Computed values

PBEsol gives K₂LuInO₄ (P2/m) a static dielectric constant ε_0 of 12.9.
r²SCAN gives Ca₂CdSO₆ (R-3) a static dielectric constant ε_0 of 16.3.
PBEsol gives BeHgZn₂S₄ (R3m) (-1.5% uniaxial strain parallel to [1-100]) (remark: doubtful) a static dielectric constant ε_0 of 11.3.
r²SCAN gives ordered Sr₂AsCl₀.₅Br₀.₅ (P2/m) ((100) biaxial strain, ε = -1%) a static dielectric constant ε_0 of 12.3.
r2SCAN+D3(BJ)-ATM gives Rb₂LaYTe₄ (P2/m) a static dielectric constant ε_0 of 11.4.
PBEsol predicts that CuAgGa₂Br₈ (C2) (pressure: 6 GPa) has a static dielectric constant ε_0 of 6.5.
PBEsol gives MgIn₂SeS₃ (P1) (+3.6% uniaxial strain parallel to [100]) a static dielectric constant ε_0 of 9.0.
PBEsol predicts that As₂O₃ (Fdd2) has a static dielectric constant ε_0 of 6.3. In the lab, As2O3 (senarmontite type, Fd-3m) shows a static permittivity of 3.3.
r²SCAN gives RbZnAlBr6 (P312) a static dielectric constant ε_0 of 7.3.
PBEsol predicts that Ag₄TiTe₃S (Cm) (remark: doubtful) has a static dielectric constant ε_0 of 11.8.
r2SCAN+D3(BJ)-ATM gives BaCu2TiS3Se (P1) (remark: doubtful) a static dielectric constant ε_0 of 12.3.
BLYP+D3(BJ) predicts that Cs₂Na₂HgP₂ (R-3m) (remark: doubtful) has a static dielectric constant ε_0 of 8.6.
r2SCAN+D4 predicts that SrHOBr (P3m1) has a static dielectric constant ε_0 of 8.0.
r²SCAN predicts that Ca₂CdO₃ (Immm) has a static dielectric constant ε_0 of 15.0.
PBEsol predicts that ScAlTa2O8 (Imm2) has a static dielectric constant ε_0 of 47.2.
PBEsol predicts that Ba2PtH4 (I4/mmm) has a static dielectric constant ε_0 of 15.0.